{"formula": "(010)-oriented Ti₅In surface", "sg": "Amm2", "case": "thickness t = 4.4 Å", "xc": "DFT-PBEsol", "E_surf [J/m²]": 1.81}
{"formula": "Mg14NbCu", "sg": "P-6m2", "case": "neutral H interstitial, 48-atom cell", "xc": "AM05", "density of states within about 0.4 eV of the Fermi energy [states/eV per atom]": 0.469}
{"formula": "In₃BN₄", "sg": "P6₃mc", "xc": "DFT-PBEsol", "formation enthalpy [eV per atom]": -0.11}
{"formula": "Co₇Ge₄", "sg": "P-6m2", "xc": "DFT-r2SCAN", "density of states within about 0.4 eV of the Fermi energy [states/eV per atom]": 0.827, "spin polarization near E_F [%]": -44.13, "largest local magnetic moment (spin contribution) [μ_B]": 1.837}
{"formula": "Cs₅AgBr₄", "sg": "I4/mmm", "xc": "DFT-PBEsol", "formation enthalpy [eV per atom]": -1.47}
{"formula": "double perovskite Sr₂InNbO₆", "sg": "P2₁/c", "case": "zirconium dopant on a niobium site (Zr_{Nb}), 1 out of 4", "xc": "DFT-r2SCAN", "computed widest gap in the density of states around E_F [eV]": 4.164, "computed occupied-unoccupied gap [eV]": 0.000}
{"formula": "Sc₃Ti₃FeBi₂", "sg": "P-62m", "xc": "MS0", "remark": "doubtful", "formation enthalpy [eV per atom]": -0.41}
{"formula": "(11-20)-oriented BaYPt₂P₂ surface", "sg": "P-3m1", "case": "thickness t = 10.3 Å", "xc": "WC", "workfunction [eV]": 3.17}